TiF4 on bare CoSi2(111) terminated by a Si-Co-Si trilayer (intact molecule, surface coverage 0.91 nm^-2) was studied in r2SCAN+rVV10, where its shortest adsorbate–surface Ti–Co distance equals 2.45 Å, its shortest adsorbate–surface F–Si distance equals 1.75 Å and its maximum adsorption-induced Ti–F bond length change equals 0.294 Å.
Within rev-vdW-DF2, TiBr4/Co(0001), clean surface (intact molecule, surface coverage 1.19 nm^-2) is found to have a shortest adsorbate–surface Ti–Co distance of 2.07 Å.